{"compound": "YPdAu", "space_group": "I4mm", "method": "r2SCAN", "computed VBM–CBM gap [eV]": 0.00}